The S(Se) defect (4-fold site) in GaCo4Se8 (I-4m2) (site fraction 1/16) was studied in optPBE-vdW, where its density of states within about 0.4 eV of the Fermi energy equals 0.598 states/eV per atom.
NbK2Cl6 (P4/mnc) was studied in r²SCAN, where its density of states within about 0.4 eV of the Fermi energy equals 0.807 states/eV per atom.
Within vdW-DF3-opt1, the As(Nb) defect in D022 Al3Nb (I4/mmm) (As doping level: 20%) is found to have a density of states within about 0.4 eV of the Fermi energy of 0.261 states/eV per atom.
Within r²SCAN, the neutral V(Mg) defect in ZnMg3Ca2 (P63/mmc) (36-atom supercell) is found to have a density of states within about 0.4 eV of the Fermi energy of 0.558 states/eV per atom.
Within GGA-PBEsol, YMoO4 (I41/amd) is found to have a density of states within about 0.4 eV of the Fermi energy of 0.519 states/eV per atom, a spin polarization P close to the Fermi level of 59.93 %, a Γ-point frequency of the computational cell's topmost phonon branch of 867.7 1/cm and a largest single-site spin moment (m_max) of 0.425 μ_B.
The Hf(La) defect in Al3GaZn4La2 (C222) (site fraction 1/6) was studied in r2SCAN+SOC, where its density of states within about 0.4 eV of the Fermi energy equals 0.268 states/eV per atom.
A neutral Tc vacancy in LiTcF6 (Fm-3m) (32-atom cell) was studied in r2SCAN+rVV10, where its density of states within about 0.4 eV of the Fermi energy equals 1.375 states/eV per atom.
Within HSE, the neutral O(i) defect in Ir3Sc5 (P63/mcm) (32-atom supercell) is found to have a density of states within about 0.4 eV of the Fermi energy of 0.566 states/eV per atom.
The neutral V(Y) defect in NbTiY2Ge2 (P-4m2) (24-atom supercell) was studied in GGA-PBEsol, where its density of states within about 0.4 eV of the Fermi energy equals 0.857 states/eV per atom.
ZnAu2Sc2Mg3 (P-4m2) was studied in HSE, where its density of states within about 0.4 eV of the Fermi energy equals 0.411 states/eV per atom.
Within r²SCAN, Al2Pt9Mg (P4/mmm) is found to have a density of states within about 0.4 eV of the Fermi energy of 0.622 states/eV per atom.
Within TM, the As(Sb) defect (4-fold site) in BiAg4Sr2Sb3 (C222) (site fraction 1/9) (remark: doubtful) is found to have a density of states within about 0.4 eV of the Fermi energy of 0.249 states/eV per atom.